DFT results

According to transition-state theory on optB88-vdW//r²SCAN+rVV10, bis(cyclopentadienyl)nickel adsorbed on non-crystalline Si3N4 with 4.3 surface NH2 and 4.3 surface NH per square nanometer (1.16 nm² cell, gas at 10 Pa) (remark: not checked against measurements; one patch of a glass that a learned potential made; the slab has a lower form) has a log₁₀ of the equilibrium fractional surface coverage of the undissociated molecule at 250 °C, reactions excluded of -5.4.

According to r²SCAN+rVV10, the reaction [C7H5O2]* + HfCl4 → Cl* + [C7H5O2]HfCl3* at a full inhibitor layer of benzoic acid (bound by PhCOOH → C7H5O2* + ½ H2; 5.4 per nm²), less one molecule per cell, on bare Cu(111) surface (1.48 nm² cell) (remark: not checked against measurements) has an adsorbed-product state energy with respect to the isolated reactants of -1.35 eV.

At the HSE06-D3(BJ)//r²SCAN+rVV10 level, HfCl4 adsorbed on a full inhibitor layer of aniline (bound by aniline + NH2* → C6H6N* + NH3; 3.8 per nm²) on aminated m-HfO2(001) with 3.8 bridging NH2/nm² and 3.8 bridging OH/nm² (1.06 nm² cell) (remark: not checked against measurements; the slab has a lower form) shows a molecular ΔE_ads (negative for binding) of -0.90 eV.

At the transition-state theory on r²SCAN+rVV10 level, the reaction O-[C3H9Si]* + Al(iBu)3 → O-Al(iBu)2* + [C3H9Si]iBu (Al(iBu)3 = triisobutylaluminium) at a full inhibitor layer of (dimethylamino)trimethylsilane (bound by SiMe3(NMe2) + H* → SiC3H9* + C2H7N; 0.7 per nm²) on methylated a-SiO2 representing SiOCH, with surface densities of 2.8 nm⁻² for Si-CH3 and 1.4 nm⁻² for OH (1.45 nm² cell, gas at 10 Pa) (remark: not checked against measurements; one patch of a glass that a learned potential made; the slab may have a lower form; with estimated vibrations) shows a log10 of the net rate per site in s⁻¹ at 150 °C, ignoring competing reactions of -16.3, a log10 of the net rate per site in s⁻¹ at 250 °C, ignoring competing reactions of -14.0 and a log10 of the net rate per site in s⁻¹ at 350 °C, ignoring competing reactions of -12.3.

According to transition-state theory on r²SCAN+rVV10, the reaction [C2H3O2]* + HfCp2Me2 → Me* + [C2H3O2]Hf(C5H5)2Me* (HfCp2Me2 = bis(cyclopentadienyl)dimethylhafnium) at a full inhibitor layer of acetic acid (bound by AcOH → C2H3O2* + ½ H2; 7.6 per nm²), less one molecule per cell, on bare Ru(0001) surface (1.57 nm² cell, gas at 10 Pa) (remark: not checked against measurements; an unconfirmed saddle; with estimated vibrations) has an Arrhenius Ea of the reaction from the adsorbed state at 250 °C of 1.75 eV, a log10 of the pre-exponential factor for the reaction from the adsorbed state in s⁻¹ at 250 °C of 10.6, a log10 of the surface reaction rate constant relative to the adsorbed state, k in s⁻¹, T = 250 °C of -6.3 and a log10 of the reaction probability per surface collision at 250 °C of -20.4.

At the r²SCAN+rVV10 level, (cyclopentadienyl)indium adsorbed on a full inhibitor layer of butanethiol (bound by BuSH → C4H9S* + ½ H2; 5.9 per nm²) on bare Mo(110) (1.54 nm² cell) (remark: not checked against measurements) shows a molecular ΔE_ads (negative for binding) of -0.28 eV.

At the transition-state theory on HSE06-D3(BJ)//r²SCAN+rVV10 level, the reaction O-H* + AsH3 → O-AsH2* + H2 (with that O pulled off the surface in the product's settled form, so that the unit has no bond to the surface) on amorphous Al2O3 surface with an OH density of 7.2 nm⁻² (1.11 nm² cell, gas at 10 Pa) (remark: r2SCAN+rVV10 missed its lab check on sticking probabilities; a lower path may exist; a product has no bond to the surface, and might desorb; includes a surface proton's move; one patch of a glass that a learned potential made; the slab has a lower form) shows a log10 of the back-reaction rate constant in s⁻¹ at 250 °C of -0.2.

At the transition-state theory on rev-vdW-DF2//r²SCAN+rVV10 level, the reaction Si2Cl6 → Si(SiCl3)Cl2* + Cl* at a full inhibitor layer of butanethiol (bound by BuSH → C4H9S* + ½ H2; 5.6 per nm²) on pristine TiN(100) (1.78 nm² cell, gas at 10 Pa) (remark: not checked against measurements; from a constrained structure, not a true saddle; the reference layer relaxed to a lower form; with estimated vibrations) shows a log10 of the surface reaction rate constant relative to the adsorbed state, k in s⁻¹, T = 400 °C of -16.5.

According to transition-state theory on optB88-vdW//r²SCAN+rVV10, the reaction HfCp2Me2 → Hf(C5H5)2Me* + Me* (HfCp2Me2 = bis(cyclopentadienyl)dimethylhafnium) at a full inhibitor layer of butanethiol (bound by BuSH → C4H9S* + ½ H2; 6.1 per nm²) on bare W(110) surface (1.48 nm² cell, gas at 10 Pa) (remark: not checked against measurements; a surface atom is drawn up, over an unknown barrier; from a constrained structure, not a true saddle; with estimated vibrations) has a log10 of the surface reaction rate constant relative to the adsorbed state, k in s⁻¹, T = 250 °C of -68.7.

At the HSE06-D3(BJ)//r²SCAN+rVV10 level, the reaction C5H13O2Si* + H2 → C5H14O2Si + H* at a full inhibitor layer of trimethoxy(propyl)silane (bound by Si(nPr)(OMe)3 + H* → SiC5H13O2* + CH4O; 2.0 per nm²) on a-WO3 with 4.1 OH/nm² (W native oxide model) (1.46 nm² cell) (remark: r2SCAN+rVV10 missed its lab check on layers' densities and losses; one patch of a glass that a learned potential made) shows an adsorbed-product state energy with respect to the isolated reactants of 1.11 eV, a reaction energy between isolated reactants and isolated products of 2.10 eV and a desorption energy E_des of the gas-phase product of 0.99 eV.

According to transition-state theory on optB88-vdW//r²SCAN+rVV10, the reaction C4H12NOSi* + H2 → C4H13NOSi + H* at a full inhibitor layer of bis(dimethylamino)dimethylsilane (bound by SiMe2(NMe2)2 + H* → SiC4H12N* + C2H7N; 1.9 per nm²) on model Ru native oxide: disordered RuO2 overlayer on Ru(0001), 3.8 OH per nm² (1.57 nm² cell, gas at 10 Pa) (remark: r2SCAN+rVV10 missed its lab check on layers' densities and losses; its electronic state is in doubt; one patch of a glass that a learned potential made; the loss may only thin the layer; the reference surface relaxed to a lower form; the surface rearranged as it relaxed) has a log10 of the net rate per site in s⁻¹ at 150 °C, ignoring competing reactions of -4.7, a log10 of the net rate per site in s⁻¹ at 250 °C, ignoring competing reactions of -2.0, a log10 of the net rate per site in s⁻¹ at 350 °C, ignoring competing reactions of -0.3 and a log10 of the net rate per site in s⁻¹ at 450 °C, ignoring competing reactions of 0.9.

According to RPBE//r²SCAN+rVV10, the reaction RuO4 → RuO3* + O* on pristine TiC(100) (1.21 nm² cell) (remark: r2SCAN+rVV10 missed its lab check on barriers; a structure isn't fully relaxed; its electronic state is in doubt) has a barrier height measured from the adsorbed state of 1.10 eV and a saddle-point energy relative to the isolated reactants of -0.99 eV.

At the optB88-vdW//r²SCAN+rVV10 level, the reaction [C4H10O3P]* + Ru(tmm)(CO)3 → [C4H10O3P]Ru(tmm)(CO)2* + CO (Ru(tmm)(CO)3 = tricarbonyl(trimethylenemethane)ruthenium) at a full inhibitor layer of butylphosphonic acid (bound by BuPO3H2 → PC4H10O3* + ½ H2; 4.8 per nm²) on bare Pt(111) (1.67 nm² cell) (remark: not checked against measurements) shows an adsorbed-product state energy with respect to the isolated reactants of 0.95 eV and a reaction energy between isolated reactants and isolated products of 0.97 eV.

According to rev-vdW-DF2//r²SCAN+rVV10, the reaction O-H* + Ru(PhEt)(Et-chd) → O-Ru(Et-chd)(PhEt·H)* (Ru(PhEt)(Et-chd) = (1-ethyl-1,4-cyclohexadiene)(ethylbenzene)ruthenium) on a-Si2N2O with mixed termination (1.7 NH2 + 3.4 OH + 3.4 NH per nm²) (1.18 nm² cell) (remark: r2SCAN+rVV10 missed its lab check on barriers; a higher saddle may lie on the way; a lower path may exist; an unconfirmed saddle; crowded by its periodic images; its edge-sharing tetrahedra may be unusually reactive; one patch of a glass that a learned potential made; the slab has a lower form) has a barrier height measured from the adsorbed state of 1.51 eV and a saddle-point energy relative to the isolated reactants of 0.67 eV.

At the optB88-vdW//r²SCAN+rVV10 level, the reaction Si-H* + HfCp(NMe2)3 → Si-Hf(C5H5)(NMe2)2* + HNMe2 (HfCp(NMe2)3 = (cyclopentadienyl)tris(dimethylamido)hafnium) on Si0.5Ge0.5(100)-(2×1), with one H on each dimer atom (1.22 nm² cell) (remark: r2SCAN+rVV10 missed its lab check on barriers; one random arrangement of the alloy) shows a barrier height measured from the adsorbed state of 0.61 eV and a saddle-point energy relative to the isolated reactants of -0.25 eV.

According to transition-state theory on optB88-vdW//r²SCAN+rVV10, the reaction MoO2Cl2 → MoOCl2* + O* at a full inhibitor layer of (dimethylamino)trimethylsilane (bound by SiMe3(NMe2) → SiC5H14N* + ½ H2; 0.9 per nm²) on NiSi(010) (bare, space group Pnma, shortest axis b) (1.13 nm² cell, gas at 10 Pa) (remark: not checked against measurements; from a constrained structure, not a true saddle; the slab has a lower form; with estimated vibrations) has a log10 of the back-reaction rate constant in s⁻¹ at 400 °C of 11.4 and a log10 of the site-normalised forward rate (s⁻¹) at 400 °C, reverse step neglected of 4.2.

At the r²SCAN+rVV10 level, MoOCl4 adsorbed on (2×1)-reconstructed Si(100) with each dimer capped by one OH and one H (OH groups all on the same side of the row) (1.18 nm² cell) (remark: an electron probably moves on adsorption) shows a nearest-neighbour distance from the molecule's Mo to surface O of 2.39 Å, a nearest-neighbour distance from the molecule's Cl to surface H of 2.20 Å and a largest relative Mo–Cl bond length change (elongation) in the adsorbed molecule of 5 %.

At the r²SCAN+rVV10 level, the reaction O-H* + SiMe3(NMe2) → O-SiMe3* + HNMe2 (SiMe3(NMe2) = (dimethylamino)trimethylsilane) on amorphous Ta2O5 with 4.7 OH per nm² (1.27 nm² cell) (remark: one patch of a glass that a learned potential made; the slab has a lower form) shows a zero-point energy correction to the transition-state energy relative to the separated reactants of 0.18 eV.